{"compound": "amorphous SiO2 with 4.1 OH per 100 Å² of surface", "system": "reaction O-[C3H9Si]* + HfCpCl3 → O-Hf(C5H5)Cl2* + [C3H9Si]Cl (HfCpCl3 = trichloro(cyclopentadienyl)hafnium) at a full inhibitor layer of (dimethylamino)trimethylsilane (bound by SiMe3(NMe2) + H* → SiC3H9* + C2H7N; 2.8 per nm²), 1.45 nm² cell", "method": "optB88-vdW//r2SCAN+rVV10", "remark": "not checked against measurements; one patch of a glass that a learned potential made; the slab has a lower form", "transition-state level, with the zero of energy at the separated reactants [eV]": 1.17, "barrier height measured from the adsorbed state [eV]": 1.93, "reaction energy before product desorption, relative to the separated reactants [eV]": -0.05, "ΔE_rxn (separated reactants → separated products) [eV]": 0.28}